Computed values

(101)-oriented alpha-cristobalite SiO2 with 4.9 Q3 Si-OH surface sites per nm², band of the O-H stretch of OH bonded to Hf (the 2nd highest in wavenumber of 3 such; one mode per cell) at the reacting site before the step Hf-O-H* + GaMe3 → Hf-O-GaMe2* + CH4 (earlier: HfCl4 binds at O-H and loses Cl as HCl, then H2O replaces the grafted group's Cl with OH, releasing HCl (three times)), cell covering 1.6 square nanometres | GGA-PBEsol (remark: not checked against measurements; rough, from few k-points) | infrared band strength per cell, summed over the two in-plane axes: 140 km/mol
amorphous InGaZnO4 with 6.9 OH per nm², band of the bend of OH bonded to In and Zr (the lower in wavenumber of 2 such; one mode per cell) at the reacting site before the step O-ZrCl3* + H2O → O-ZrCl2(OH)* + HCl (earlier: ZrCl4 binds at O-H and loses Cl as HCl), 1.2 nm² cell | GGA-PBEsol (remark: not checked against measurements; one small patch, and a learned potential made the glass; other bonds also changed, which the equation doesn't show; rough, from few k-points) | infrared band strength per cell, summed over the two in-plane axes: 89 km/mol
O-covered Mo(110) (2×1, 0.5 ML, threefold hollows), band of the rock of NH2 bonded to two Mo (mixed with the twist of NH2 bonded to two Mo; the higher in wavenumber of 2 such; one mode per cell) at the reacting site after the step NH3 → NH2* + H* (NH3 dissociates at a bond to H), cell covering 1.1 square nanometres | GGA-PBEsol (remark: not checked against measurements; the product may have lower forms) | surface-normal component of the infrared intensity per cell: 0.0 km/mol
clean silicon (100) surface with p(2×2) dimer buckling, band of the skeletal bend at CH bonded to two C and Hf (mixed with the bend of CH bonded to two C and Hf; skeletal bend at Hf bonded to five C, two N and two Si; the higher in wavenumber of 2 such; one mode per cell) at the reacting site after the step HfCp(NMe2)3 → Hf(C5H5)(NMe2)2* + NMe2*, cell covering 1.2 square nanometres | r2SCAN+rVV10 (remark: not checked against measurements; the product may have lower forms) | surface-normal component of the infrared intensity per cell: 0.3 km/mol
hydroxylated m-HfO2(-111) with 2.3 terminal and 2.3 bridging OH groups per nm², band of the rock of CH3 bonded to C (mixed with the twist of CH2 bonded to C and S; rock of CH2 bonded to C and S; one mode per cell) at the reacting site after the step OH* + EtSH → SEt* + H2O, cell covering 1.3 square nanometres | GGA-PBEsol (remark: not checked against measurements; the product may have lower forms) | surface-normal component of the infrared intensity per cell: 0.4 km/mol
bare Ru(0001) surface, band of the skeletal bend at N bonded to two C and two Ru (mixed with the antisymmetric Ru-N stretch of N bonded to two C and two Ru; skeletal bend at Ru bonded to N and 9 Ru; the lower in wavenumber of 2 such; one mode per cell) at the reacting site after the step Ti(NMe2)4 → Ti(NMe2)3* + NMe2*, cell covering 1.0 square nanometres | rev-vdW-DF2 (remark: not checked against measurements; the product may have lower forms) | surface-normal component of the infrared intensity per cell: 0.1 km/mol
AlN(10-10) with NH2 and H coadsorbed one per site on all first-layer Al and N atoms respectively, band of the antisymmetric Al-N stretch of NH bonded to three Al (one mode per cell) at the reacting site before the step N-H* + MoO2Cl2 → N-MoO2Cl* + HCl, cell covering 0.9 square nanometres | r2SCAN+rVV10 (remark: not checked against measurements; less sure, as it couples to atoms that were held) | surface-normal component of the infrared intensity per cell: 0.4 km/mol
β-Si3N4(0001) with surface densities of 6.0 nm⁻² for NH2 and 6.0 nm⁻² for NH, band of the bend of NH bonded to two Si (3 modes per cell) at the reacting site before the step N-H* + HfCl4 → N-HfCl3* + HCl, cell covering 1.5 square nanometres | GGA-PBEsol (remark: not checked against measurements) | surface-normal component of the infrared intensity per cell: 28 km/mol
bare Ir(111) surface, band of the rock of CH3 bonded to Si (mixed with the antisymmetric Si-C stretch of CH3 bonded to Si; the 2nd highest in wavenumber of 3 such; 2 modes per cell) at the reacting site before the step SiMe3* → SiMe2* + Me* (earlier: SiMe3(NMe2) dissociates at its bond to NMe2), cell covering 1.0 square nanometres | r2SCAN+rVV10 (remark: not checked against measurements) | surface-normal component of the infrared intensity per cell: 0.1 km/mol
Si0.5Ge0.5(100) with OH on the Si atom and H on the Ge atom of every dimer, alternating sides along the row, band of the Ge-H stretch of GeH bonded to three Si (one mode per cell) at the reacting site after the step O-H* + HfCl4 → O-HfCl3* + HCl, cell covering 1.2 square nanometres | rev-vdW-DF2 (remark: not checked against measurements; one random arrangement of the alloy; the product may have lower forms) | surface-normal component of the infrared intensity per cell: 13 km/mol
clean Ge(001)-2×1, band of the Ge-H stretch of GeH bonded to three Ge (one mode per cell) at the reacting site after the step SiH3CH3(g) → SiH2CH3* + H* (at the two atoms of one dimer (bare Ge and bare Ge)), 2.6 nm² cell | rev-vdW-DF2 (remark: not checked against measurements; the product may have lower forms) | surface-normal component of the infrared intensity per cell: 22 km/mol
bare hexagonal La2O3(0001), band of the antisymmetric Si-C stretch of CH3 bonded to Si (mixed with the rock of CH3 bonded to Si; 2 modes per cell) at the reacting site after the step SiMe3(NMe2) → SiMe3* + NMe2*, cell covering 1.2 square nanometres | GGA-PBEsol (remark: not checked against measurements; the product may have lower forms) | surface-normal component of the infrared intensity per cell: 0.2 km/mol